{"formula": "Ni2ZrAs2", "sg": "I4/mmm, tetragonal", "xc": "HSE06", "formation energy [eV per atom]": -0.64}
{"formula": "Co3PtAl4", "sg": "R3", "xc": "HSE06", "remark": "doubtful", "formation energy [eV per atom]": -0.65}